DFT results

We ran HSE06 on TiV5Sn2 (P-4m2) and found that its density of states within about 0.2 eV of the Fermi energy is 0.850 states/eV per atom.

We ran rev-vdW-DF2 on Ca2RuIrGaSi (Pmm2) (shear strain of +6.75% between the [010] and [100] directions) (remark: doubtful: the cell isn't fully relaxed) and found that its density of states within about 0.2 eV of the Fermi energy is 0.344 states/eV per atom, its E_strained − E_unstrained is 20.89 meV atom⁻¹ and its shearing stress (τ) is 4.769 GPa.

We ran r2SCAN+SOC on LaRu2Al2 (I4/mmm) (lattice fixed to that of LaRu2Ga2) and found that its density of states within about 0.2 eV of the Fermi energy is 0.536 states/eV per atom.

We ran SOGGA11 on Sc3PtZn2 (P-3m1) and found that its density of states within about 0.2 eV of the Fermi energy is 0.673 states/eV per atom.

When Ta3ZrN4 (P-6m2) (lattice fixed to that of Ta3NbN4) is calculated with PBEsol, the density of states within about 0.2 eV of the Fermi energy is 0.255 states/eV per atom.

We ran PBEsol on Ti2W5 (R-3m) and found that its density of states within about 0.2 eV of the Fermi energy is 0.875 states/eV per atom, its Voigt–Reuss–Hill shear modulus is 87.71 GPa, its E_Hill is 235.4 GPa, its elastic stiffness c11 is 356.5 GPa, its elastic stiffness c12 is 207.9 GPa and its elastic stiffness c13 is 177.5 GPa.

When Pd4CuIn (P3m1) is calculated with HSE06, the density of states within about 0.2 eV of the Fermi energy is 0.460 states/eV per atom and the electron spin polarization in an energy window around EF is -36.49 %.

When LaPtGe3 (I4mm) is calculated with HSE06, the density of states within about 0.2 eV of the Fermi energy is 0.201 states/eV per atom.

When WRu3N4 (Pmm2) is calculated with LDA+SOC, the density of states within about 0.2 eV of the Fermi energy is 0.635 states/eV per atom.

We ran PBEsol on Ca2PbSb2 (Immm) and found that its density of states within about 0.2 eV of the Fermi energy is 0.373 states/eV per atom, its Voigt–Reuss–Hill shear modulus is 23.44 GPa, its E_Hill is 59.81 GPa, its VRH Poisson's ratio is 0.276, its vL (polycrystal) is 3.546 km/s and its S-wave velocity of the polycrystalline material is 1.974 km/s.

We ran BEEF-vdW on TaRh (P4/mmm) (lattice fixed to that of TaPt) and found that its density of states within about 0.2 eV of the Fermi energy is 0.864 states/eV per atom and its mean Fermi speed is 5.998 10⁵ m/s.

When TiPdNiGa (F-43m) is calculated with PBEsol, the density of states within about 0.2 eV of the Fermi energy is 0.825 states/eV per atom and the mean Fermi speed is 2.959 10⁵ m/s.